Calculated properties

carbon dioxide (CO2) (R-3m, #166), at 1 GPa by DFT-LDA -> calculated energy band gap 6.63 eV
silicon(IV) oxide (SiO2) (P6_222, #180) by mTASK -> effective mass of electrons 0.54 mₑ; vs experimental value: SiO2 (amorphous): electron mass = 0.5 m_e (film, tunnelling effective mass, thermally grown thin oxide, Fowler-Nordheim tunnelling)
Mg3Pb4S7 (R-3m, #166), sheared by +1.5% between the [1-100] and [0001] axes by r2SCAN meta-GGA -> energy difference ΔE with respect to the unstrained lattice 0.755 meV atom⁻¹, shear stress 0.707 GPa
Sc3Ga2Al2N7 (R3m), +2.4% uniaxial strain along [11-20], other dimensions held by HSE06 hybrid DFT (remark: doubtful) -> effective mass of electrons 0.43 mₑ
URh2Si2 (P4/nmm, #129) by PET-OMat-S (machine-learned potential) -> G_Hill 59.03 GPa, Young's modulus (Voigt–Reuss–Hill average) 157.5 GPa, elastic tensor component C11 228.1 GPa, elastic tensor component C12 117.1 GPa, elastic tensor component C13 122.2 GPa, elastic tensor component C33 246.6 GPa
Pb3Sn2CdTe6 (C2/m), at 0.5 GPa by DFT (PBEsol) -> V/N 31.2 A^3/atom
Zn5HgSe3Te3 (P3m1, #156) by HSE06 hybrid DFT -> onset of the high-absorption region (α ≥ 10/μm) 3.178 eV, optical reflectivity at a wavelength of 589 nm 23.37 %, refractive index n (λ = 589 nm) 2.858, Im(ñ) at 589 nm 0.187, refractive index n (λ = 193 nm) 2.317, Im(ñ) at 193 nm 2.111
Ru7Co (Fm-3m, #225), under biaxial strain of -1.6% in the (001) plane by PET-OMat-S (machine-learned potential) -> V/N 13.2 A^3/atom